formula & space group & case & functional & remark & substitution energy [eV] \\
\hline
La3Pd2Si2N3 & I4/mmm & Al substituting for Si, 1 in 10 & GGA-PBEsol & - & 0.42 \\
tetragonal AuTlS2 & P4/mbm & Ga on the Tl site (Ga_Tl), 1 out of 8 & HSE & doubtful: it includes the strain energy of another functional's geometry & 0.80 \\
triclinic Y6As2PTe3 & P-1 & Se on the Te site (Se_Te) (site 2 of 2), 1 out of 9 & HSE & - & -0.70 \\
wurtzite BP & - & Pd on the B site (Pd_B), 1 out of 36 & r²SCAN & doubtful & 3.65 \\
MoW2O8 & Amm2 & Nb substituting for W (7-fold site), 1 in 6 & r²SCAN & doubtful & -2.41 \\
MoAl4 & P1 & Si substituting for Al (site 2 of 7), 1 in 24 & r²SCAN+SOC & doubtful: it includes the strain energy of another functional's geometry & 0.09 \\
ZrTi2TaN4 & P2/m & Sb substituting for Ta, 1 in 4 & GGA-PBEsol & - & 5.79 \\
orthorhombic SrCu2O3 & Cmmm & H on the O site (H_O) (6-fold site), 1 out of 18 & r²SCAN & - & 2.87 \\